First-principles data

DFT-r2SCAN gives K3Si(NO3)F6 in P63/mmc, hexagonal (remark: without LO-TO splitting) an ω_max(Γ) of 1390 cm⁻¹.
DFT-r2SCAN gives Ni3Sn in P63/mmc (remark: without LO-TO splitting) an ω_max(Γ) of 270 cm⁻¹.